| Compound | Symmetry | System | Theory | Result |
|---|---|---|---|---|
| apatite-type strontium vanadate fluoride | - | - | r2SCAN+rVV10 | density 4.19 g/cm³; energy above competing phases -13 meV/atom; cohesive energy 6.11 eV/atom |
| 3R-Ta2CS2 | R-3m | (0001) surface | r2SCAN+D4 | work function 5.55 eV |
| Ge2Te3 | C2/m | - | r2SCAN+rVV10 | shear modulus 6 GPa; Young's modulus 15 GPa |
| Mg2CdSe3 | I-4m2 | - | r2SCAN+rVV10 | bulk modulus 52 GPa |
| BaSi6N8 | Imm2 | - | HSE06 | calculated least direct gap 4.94 eV; calculated band gap with spin-orbit coupling 4.52 eV |
| La2Ni2Cd | Cmmm | - | r²SCAN | density 7.32 g/cm³; energy above competing phases -13 meV/atom; cohesive energy 3.99 eV/atom; states at Fermi level 0.72 per eV per atom |
| Ca2YW2O8(AsO4) | I4_1/a | - | HSE06 with spin-orbit coupling where it matters, at 300 K | density-of-states mass of the electrons in HSE06 2.09 mₑ |
| Ba2Ta2O7 | Cmcm | Sc on the Ta site (Sc_Ta) | the study of a defect (r2SCAN, against HSE06's band edges) | defect's formation energy in mid-gap, under the growth that favours it 2.11 eV |